{"compound": "Si(100)-(2×1) with two H atoms per dimer, one at each end", "system": "Co atom (in C3CoNO4; bonded to 3 C and N) of reacted Co(CO)3(NO) (inserted into a surface Si-Si bond), surface coverage 0.85 nm⁻²", "method": "r2SCAN+rVV10", "remark": "other products may be lower", "shortest Co–C bond length [angstrom]": 1.76, "maximum bond distance r_max(Co–C) [angstrom]": 1.77, "interatomic distance between bonded Co and N atoms [angstrom]": 1.78, "height along the surface normal, measured from the adsorbate-free slab's topmost heavy atom [angstrom]": 2.8}
{"compound": "GaN:Se (P6_3mc, N_Se = 6.1×10²⁰ cm⁻³, substitutional on 1.39% of the N sublattice)", "system": "periodic charge-neutral doping, pristine r2SCAN lattice constants, SOC not included", "method": "DFT (r2SCAN)", "remark": "not checked against measurements", "no. of mobile electrons per dopant atom": 1}
{"compound": "rhodium film strained to the in-plane lattice constant of bare, tantalum-terminated θ-TaN(0001)", "method": "rev-vdW-DF2", "remark": "the same calculation in r2SCAN+rVV10 missed its lab check on wetting", "layer 1 addition energy per atom, relative to the equilibrium bulk metal (negative: wets) [eV]": -1.16, "per-atom energy of added monolayer 2 with the unstrained bulk metal as zero [eV]": 0.74, "per-atom energy of added monolayer 3 with the unstrained bulk metal as zero [eV]": 0.24, "difference in surface energy between the 1 ML-covered and clean substrate, film atoms referenced to the bulk metal [J/m2]": -2.50, "energy released per atom on forming the first monolayer from free gas-phase atoms (positive if exothermic) [eV]": 7.27}
{"compound": "Sc-doped layered hexagonal GaN (50% of cation sites, layers held flat)", "system": "zero external stress, random alloy modelled by one Ga24Sc24N48 SQS", "method": "r2SCAN+rVV10", "lattice parameter a [angstrom]": 3.521, "lattice constant c [angstrom]": 4.503}
{"compound": "Si-O bond breaking by HF(aq) in SiO2 modeled as a Si(OH)2F-OSiH3 cluster", "system": "with 3 extra explicit water molecules and 1 M etchant, via an associative route", "method": "LC-ωPBE-D3(BJ)/SMD//B3LYP-D4", "remark": "this method missed its lab check; the change with temperature is unreliable", "log10 of the pseudo-first-order Eyring rate constant per bond in s⁻¹ at 80 °C and 1 mol/L etchant": 4.4}
{"compound": "gaseous Mo(EtCp)H2⁻", "system": "quintet, anion of: (ethylcyclopentadienyl)dihydridomolybdenum", "method": "B2GP-PLYP-D3(BJ)//ωB97X-D3(BJ)", "remark": "a ground state's spin is unsure", "quintet-to-triplet electronic energy change [eV]": 0.02}
{"compound": "S substituting for Co at the B20 CoSi(001)/O-terminated α-quartz SiO2(0001) coincidence interface", "system": "substitutional on Co (1.2 Å from the interface plane, one solute per 1.54 nm²), 8:7 commensurate cells, misorientation 0°, SiO2 strains 2.9% and 1.8%", "method": "DFT (r2SCAN)", "remark": "not checked against measurements; an idealized interface, with no sites tried inside the SiO2; the partner has distorted; the host has moments that may be an artifact; the interface was relaxed in a higher electronic state; the solute relaxes over 1 Å off that site", "segregation energy from substitutional solution in the CoSi bulk (negative when the solute is bound) [eV]": -5.45}
{"compound": "Se substitutional at the S site of freestanding single-layer 1T-SnS2", "method": "rev-vdW-DF2", "remark": "such values missed their lab check", "(2+/0) thermodynamic transition level above the valence band edge [eV]": -0.33, "(2+/0) thermodynamic transition level below the conduction band edge [eV]": 1.81, "ε(+2/0) vs. vacuum [eV]": -7.27}
{"compound": "CH2F2/CoSi2(111), clean surface, Si-Co-Si trilayer termination", "system": "intact molecule, surface coverage 0.91 nm^-2", "method": "r2SCAN+rVV10", "surface distortion energy [eV]": 0.00, "deformation energy of the adsorbate [eV]": 0.00, "interaction energy of the strained adsorbate and surface in the distortion/interaction analysis [eV]": -0.21, "nonlocal dispersion component of E_ads [eV]": -0.13, "ΔZPVE upon adsorption [eV]": 0.01, "highest harmonic wavenumber of the adsorbate [cm-1]": 3101}
{"compound": "Si0.5Ge0.5(100)-(2×1), with one H on each dimer atom", "system": "etch step (*Si)2(*SiH)GeF + HF(g) + H2O(g) → (*Si)2GeF2 + *SiH2 + H2O(g) (HF breaking the Ge-Si dimer bond, with H2O as the proton's relay), at a site where one Ge atom starts bonded to F at 1.76, Si at 2.40, Si at 2.41, Si at 2.45 Å, 1.22 nm² cell", "method": "transition-state theory on ωB97M-V//r2SCAN+rVV10", "remark": "r2SCAN+rVV10 missed its lab check on barriers; one random arrangement of the alloy", "base-10 logarithm of the forward rate constant in s⁻¹ at 25 °C, with the adsorbed state as the initial state": -15.6, "base-10 logarithm of the forward rate constant in s⁻¹ at 250 °C, with the adsorbed state as the initial state": -3.9, "base-10 logarithm of the forward rate constant in s⁻¹ at 600 °C, with the adsorbed state as the initial state": 2.3}
{"compound": "β-Ga2O3(010) slab with a fluorinated surface holding 11.6 F per nm²", "system": "ligand transfer F* + NbCl5 → Cl* + NbFCl4, which hands Cl to a top Ga atom (originally bonded to 3 F and 2 O), lateral cell area of 1.37 nm²", "method": "rev-vdW-DF2//r2SCAN+rVV10", "remark": "r2SCAN+rVV10 missed its lab check on barriers; a higher saddle may lie on the way; a lower path may exist; the ligand ends on another atom; the surface is metastable, as it has a lower form", "Ea,overall (largest rise from any state to a later one, incl. desorption) [eV]": 1.06}
{"compound": "SiBr3N(CH3)2 adsorbate on the silicon-terminated (111) face of TiSi2 in the C54 structure", "method": "detailed balance with unit sticking on optB88-vdW//rev-vdW-DF2", "remark": "the same calculation in rev-vdW-DF2 missed its lab check on binding energies", "log₁₀ of the desorption rate coefficient in s⁻¹ at 200 °C": 9.8, "log₁₀ of the desorption rate coefficient in s⁻¹ at 300 °C": 11.2, "log₁₀ of the desorption rate coefficient in s⁻¹ at 400 °C": 12.2}